Simulation summary

* near-interface C dangling bond with three Si back-bonds at nitrided SiO₂ on polar-face 4H-SiC, 1.0 Å into the 4H-SiC from interface 2, the C face, (000-1), of 4H-SiC against nitrided SiO2: HSE06 (remark: one site in one model; one charge is only metastable; this method failed its lab check) vertical +1-to-0 level measured from the valence band maximum of 4H-SiC 0.27 eV, lattice relaxation energy following the vertical +1 → 0 transition 0.48 eV, offset ΔQ of the potential energy minima in the configuration coordinate diagram, +1/0 1.8 amu^½ Å
* amorphous SiO2 with one OH group to six Si (modelled as Si36O75H6), one NH3 molecule, at one cell's lowest site, centred 2.4 Å from the nearest atom of the undisturbed glass, closest contact N to H 1.62 Å: r²SCAN+rVV10 (remark: not checked against measurements; the glass is a bond-switching model) solution energy E_sol (gas-phase reference, negative = bound) -0.87 eV, zero-point correction to the dissolution energy 0.11 eV